Simulation summary

wurtzite GaN (space group P63mc), interstitial N, charge +1, spin 1, about Cs symmetry, nucleus: Ga with 4 N at 1.90 to 1.96 Å, 1.96 Å from the atom with the most spin
functional: r²SCAN on HSE06 geometries
remark: the isotropic part lacks core polarization; in a test radical the isotropic part was over 25% off the all-electron value
A$_{iso}$(⁶⁹Ga): 60.3 MHz
anisotropic part (A∥ − a$_{iso}$)/2 of the ⁶⁹Ga hyperfine interaction: 11.6 MHz